Calculated properties

r2SCAN + transition-state theory gives hydrogen interstitial defect in amorphous In-Hf-Zn oxide of metal composition In:Hf:Zn = 3:1:2 (145-atom sample no. 3) (remark: a learned potential made the glass; not checked against measurements) a DH/DD at 100 °C of 1.4, a DH/DD at 200 °C of 1.4, a DH/DD at 300 °C of 1.5 and a DH/DD at 400 °C of 1.5. r2SCAN + transition-state theory predicts that hydrogen interstitial defect in amorphous In-Al-Zn oxide of metal composition In:Al:Zn = 3:1:2 (154-atom sample no. 6) (remark: a learned potential made the glass; not checked against measurements) has a DH/DD at 100 °C of 1.4, a DH/DD at 200 °C of 1.4, a DH/DD at 300 °C of 1.4 and a DH/DD at 400 °C of 1.4. r2SCAN + transition-state theory gives H at an interstitial site in amorphous In-Zn oxide (In:Zn = 1:5 at. ratio) (150-atom sample no. 2) (remark: a learned potential made the glass; not checked against measurements) a DH/DD at 100 °C of 1.4, a DH/DD at 200 °C of 1.3 and a DH/DD at 300 °C of 1.3.